Cs4ZnBeSn2Te8 in P42/nnm was studied in r2SCAN+rVV10, where its shear modulus equals 12 GPa and its Young's modulus equals 30 GPa. triclinic indium zirconium tantalum oxide InZr2TaO8 in P-1 was studied in r2SCAN, where its shear modulus equals 106 GPa and its Young's modulus equals 274 GPa. tetragonal lutetium iridium boride Lu2IrB2 in P4/mbm was studied in r2SCAN, where its shear modulus equals 108 GPa and its Young's modulus equals 266 GPa. Within r2SCAN, Si13C12N in R3 is found to have a shear modulus of 186 GPa and a Young's modulus of 439 GPa. hexagonal zirconium tin oxide Zr5Sn3O in P63/mcm was studied in r2SCAN, where its shear modulus equals 67 GPa and its Young's modulus equals 172 GPa. SnSe2 in Fd-3m was studied in r2SCAN, where its shear modulus equals 24 GPa and its Young's modulus equals 58 GPa. rhombohedral hafnium tin oxide HfSnO3 in R-3 was studied in r2SCAN, where its shear modulus equals 21 GPa and its Young's modulus equals 50 GPa. Within r2SCAN, cubic scandium aluminum oxide Sc2AlO4 in Fd-3m is found to have a shear modulus of 82 GPa and a Young's modulus of 216 GPa. Within r2SCAN, Mo2O3(PO4)2 in Fmm2 is found to have a shear modulus of 29 GPa and a Young's modulus of 79 GPa. Within r2SCAN, cubic Y3AsN4 in I-43m is found to have a shear modulus of 99 GPa and a Young's modulus of 242 GPa. Within r2SCAN+rVV10, rhombohedral ZnInGa3ON4 in R3m is found to have a shear modulus of 72 GPa and a Young's modulus of 191 GPa. monoclinic titanium vanadium gallium silicide TiV11Ga3Si in Cm was studied in PBEsol, where its shear modulus equals 48 GPa and its Young's modulus equals 133 GPa. Within PBEsol, Ac2InGe2 in P4/mbm is found to have a shear modulus of 31 GPa and a Young's modulus of 79 GPa. tetragonal InNb4O5F in P4/mmm was studied in r2SCAN, where its shear modulus equals 86 GPa and its Young's modulus equals 219 GPa. Within r2SCAN+D4, rhombohedral CdSb2Se2S2 in R-3m is found to have a shear modulus of 20 GPa and a Young's modulus of 52 GPa. KCuZn12 in Fm-3c was studied in r2SCAN, where its shear modulus equals 50 GPa and its Young's modulus equals 124 GPa. Within r2SCAN, trigonal Ge3NbN5 in P-3m1 is found to have a shear modulus of 56 GPa and a Young's modulus of 139 GPa. Zn2GeSe4 in I-42m was studied in r2SCAN, where its shear modulus equals 24 GPa and its Young's modulus equals 60 GPa. MgGaAl2 in P4/mmm was studied in r2SCAN+rVV10, where its shear modulus equals 35 GPa and its Young's modulus equals 90 GPa. Within r2SCAN, trigonal calcium scandium oxide Ca4Sc2O5 in P-3m1 is found to have a shear modulus of 36 GPa and a Young's modulus of 96 GPa. 2H delafossite CuFeO2 was studied in r2SCAN+U, where its shear modulus equals 53 GPa and its Young's modulus equals 142 GPa. tetragonal barium tungsten oxide Ba3WO6 in I41/a was studied in r2SCAN+U, where its shear modulus equals 41 GPa and its Young's modulus equals 108 GPa. tetragonal V-Co-Ga compound V6CoGa in P4/mmm was studied in r2SCAN, where its shear modulus equals 68 GPa and its Young's modulus equals 173 GPa. cubic potassium barium niobium oxide KBaNb2O6 in Fm-3m was studied in r2SCAN, where its shear modulus equals 114 GPa and its Young's modulus equals 286 GPa. Within r2SCAN, rhombohedral magnesium scandium aluminum sulfide Mg2Sc3AlS8 in R-3m is found to have a shear modulus of 31 GPa and a Young's modulus of 81 GPa. monoclinic titanium oxide Ti3O5 in Cc was studied in r2SCAN+U, where its shear modulus equals 76 GPa and its Young's modulus equals 202 GPa. Cs4BiFeO6 in Amm2 was studied in r2SCAN+U, where its shear modulus equals 17 GPa and its Young's modulus equals 46 GPa. Within r2SCAN+rVV10, Bi2HfO4S in P4/mmm is found to have a shear modulus of 50 GPa and a Young's modulus of 134 GPa. orthorhombic La-Ru-Be compound LaRu2Be6 in Cmmm was studied in PBEsol, where its shear modulus equals 81 GPa and its Young's modulus equals 200 GPa. trigonal scandium molybdenum carbide Sc2MoC3 in P-3m1 was studied in r2SCAN, where its shear modulus equals 134 GPa and its Young's modulus equals 334 GPa. Within r2SCAN, tetragonal Ba2Ca2Zn3As3F5 in P4/nmm is found to have a shear modulus of 33 GPa and a Young's modulus of 83 GPa. orthorhombic TmB3O6 in Ibam was studied in r2SCAN, where its shear modulus equals 73.3 GPa and its Young's modulus equals 191 GPa.